DFT results

| Crystal | Space group | Case | Functional | Share of the density of states projected onto magnetic ions at the poorer edge of that gap [%] |
|---|---|---|---|---|
| orthorhombic FeSiO4 | No. 63 | double counting: following, bands: pbesol, kelvin: 600 | PBEsol+DMFT at 600 K | 49 |
| trigonal AlV2F9 | No. 164 | - | PBEsol+DMFT at 600 K | 91 |
| K2NiF4-type Sr2MnO4 | - | double counting: following, bands: pbesol, kelvin: 600 | PBEsol+DMFT at 600 K | 62 |
| triclinic MgCoO3 | No. 2 | double counting: following, bands: pbesol, kelvin: 600 | PBEsol+DMFT at 600 K | 0.00 |
| 2H-CrS2 | - | double counting: following, bands: pbesol, kelvin: 600 | PBEsol+DMFT at 600 K | 0.00 |
| rhombohedral LaNiO3 | - | - | r²SCAN+DMFT at 600 K | 0.00 |